Calculated properties

yttrium heptatantalate (YTa<sub>7</sub>O<sub>19</sub>) in P-6c2; r²SCAN; self-trapped hole (STH) level above E<sub>v</sub> 1.99 eV; self-trapping energy for holes 0.735 eV
ZrMgLi<sub>2</sub>O<sub>4</sub> in I-4m2; r2SCAN+rVV10; self-trapped hole (STH) level above E<sub>v</sub> 2.18 eV; self-trapping energy for holes 0.76 eV
rocksalt magnesium oxide; r²SCAN; self-trapped hole (STH) level above E<sub>v</sub> 1.12 eV; self-trapping energy for holes 0.33 eV
Ti<sub>3</sub>Ba<sub>4</sub>O<sub>10</sub> in Fmm2; r²SCAN; self-trapped hole (STH) level above E<sub>v</sub> 1.24 eV; self-trapping energy for holes 0.42 eV; depth of the self-trapped hole level on O 1.24 eV
Ge<sub>5</sub>F<sub>12</sub> in P2<sub>1</sub>/c; r2SCAN+rVV10; self-trapped hole (STH) level above E<sub>v</sub> 3.45 eV; self-trapping energy for holes 1.511 eV
dihydroxyaluminum sodium carbonate (NaAl(CO<sub>3</sub>)(OH)<sub>2</sub>) in Imma; r²SCAN; self-trapped hole (STH) level above E<sub>v</sub> 2.58 eV; self-trapping energy for holes 1.195 eV
lead oxalate (PbC<sub>2</sub>O<sub>4</sub>) in P-1; r2SCAN+rVV10; self-trapped hole (STH) level above E<sub>v</sub> 2.30 eV; self-trapping energy for holes 0.687 eV
TlV3O8 in P21/m; r²SCAN; self-trapped hole (STH) level above E<sub>v</sub> 1.50 eV; self-trapping energy for holes 0.47 eV; depth of the self-trapped hole level on O 0.00 eV
TiMg<sub>6</sub>O<sub>8</sub> in Fm-3m; r²SCAN; self-trapped hole (STH) level above E<sub>v</sub> 1.93 eV; self-trapping energy for holes 0.578 eV
Sn<sub>2</sub>TiO<sub>4</sub> in P4<sub>2</sub>/mbc; r²SCAN; self-trapped hole (STH) level above E<sub>v</sub> 0.74 eV; self-trapping energy for holes 0.21 eV; depth of the self-trapped hole level on O 0.00 eV
ordered KTe<sub>0.5</sub>S<sub>1.5</sub> in P-3; r2SCAN+rVV10; self-trapped hole (STH) level above E<sub>v</sub> 1.39 eV; self-trapping energy for holes 0.33 eV
zirconium molybdate (ZrMo<sub>2</sub>O<sub>8</sub>) in P-3m1; r2SCAN+rVV10; self-trapped hole (STH) level above E<sub>v</sub> 1.84 eV; self-trapping energy for holes 0.78 eV; depth of the self-trapped hole level on O 1.84 eV
CuBa<sub>2</sub>O<sub>2</sub>I in P2<sub>1</sub>/m; r²SCAN; self-trapped hole (STH) level above E<sub>v</sub> 1.16 eV; self-trapping energy for holes 0.52 eV
cesium hexafluorobismuthate (CsBiF<sub>6</sub>) in R-3; r²SCAN; self-trapped hole (STH) level above E<sub>v</sub> 3.76 eV; self-trapping energy for holes 1.543 eV
Ca<sub>2</sub>Rb<sub>3</sub>F<sub>7</sub> in I4/mmm; r²SCAN; self-trapped hole (STH) level above E<sub>v</sub> 4.79 eV; self-trapping energy for holes 1.908 eV
Zr2O(PO4)2 in Cmce; r²SCAN; self-trapped hole (STH) level above E<sub>v</sub> 2.44 eV; self-trapping energy for holes 0.95 eV; depth of the self-trapped hole level on O 2.44 eV
Sr2CuO2Br in R-3m; r²SCAN; self-trapped hole (STH) level above E<sub>v</sub> 1.10 eV; self-trapping energy for holes 0.50 eV
KSi<sub>2</sub>BO<sub>6</sub> in P2<sub>1</sub>2<sub>1</sub>2<sub>1</sub>; r²SCAN; self-trapped hole (STH) level above E<sub>v</sub> 2.71 eV; self-trapping energy for holes 1.048 eV
Ga<sub>10</sub>Ge<sub>2</sub>O<sub>19</sub> in Pm; r²SCAN; self-trapped hole (STH) level above E<sub>v</sub> 2.50 eV; self-trapping energy for holes 1.068 eV
ZnMg<sub>2</sub>O<sub>3</sub> in P-3m1; r²SCAN; self-trapped hole (STH) level above E<sub>v</sub> 1.48 eV; self-trapping energy for holes 0.508 eV
beta-rubidium oxalate; r2SCAN+rVV10; self-trapped hole (STH) level above E<sub>v</sub> 3.17 eV; self-trapping energy for holes 1.25 eV
strontium tetraborate (SrB<sub>4</sub>O<sub>7</sub>) in Pmn2<sub>1</sub>; r²SCAN; self-trapped hole (STH) level above E<sub>v</sub> 2.50 eV; self-trapping energy for holes 1.02 eV
Nb<sub>2</sub>Sb<sub>4</sub>O<sub>15</sub> in P2<sub>1</sub>; r²SCAN; self-trapped hole (STH) level above E<sub>v</sub> 2.57 eV; self-trapping energy for holes 1.129 eV
Al2SiO5 in Pnnm; r²SCAN; self-trapped hole (STH) level above E<sub>v</sub> 2.72 eV; self-trapping energy for holes 1.17 eV
SbTeS5 in P1; r2SCAN+rVV10; self-trapped hole (STH) level above E<sub>v</sub> 0.35 eV; self-trapping energy for holes 0.054 eV
Ti<sub>2</sub>ZrO<sub>6</sub> in P1; r²SCAN; self-trapped hole (STH) level above E<sub>v</sub> 1.46 eV; self-trapping energy for holes 0.48 eV
calcium tungstate (CaWO<sub>4</sub>) in I4<sub>1</sub>/a; r²SCAN; self-trapped hole (STH) level above E<sub>v</sub> 1.65 eV; self-trapping energy for holes 0.451 eV
GaLi<sub>4</sub>F<sub>7</sub> in F-43m; r2SCAN+rVV10; self-trapped hole (STH) level above E<sub>v</sub> 4.78 eV; self-trapping energy for holes 1.972 eV
lithium gallate (LiGaO<sub>2</sub>) in Pna2<sub>1</sub>; r²SCAN; self-trapped hole (STH) level above E<sub>v</sub> 1.92 eV; self-trapping energy for holes 0.56 eV
Ho<sub>12</sub>Si<sub>5</sub>S<sub>28</sub> in P1; r²SCAN; self-trapped hole (STH) level above E<sub>v</sub> 0.92 eV; self-trapping energy for holes 0.36 eV
orthorhombic barium carbonate in Pnma; r²SCAN; self-trapped hole (STH) level above E<sub>v</sub> 1.88 eV; self-trapping energy for holes 0.822 eV
Mg3SeS2 in Cc; r2SCAN+rVV10; self-trapped hole (STH) level above E<sub>v</sub> 1.01 eV; self-trapping energy for holes 0.30 eV